Simulation summary

| compound | system | functional | remark | activation energy with respect to the adsorbed reactant [eV] | transition-state energy relative to the separated reactants [eV] |
|---|---|---|---|---|---|
| adsorbate-free Ru(0001) | reaction CoCp2 → Co(C5H5)* + C5H5* (dissociative adsorption), 1.01 nm² cell | rev-vdW-DF2//r²SCAN+rVV10 | r2SCAN+rVV10 missed its lab check on barriers; a lower path may exist; the saddle may be that of another motion | 0.65 | -1.01 |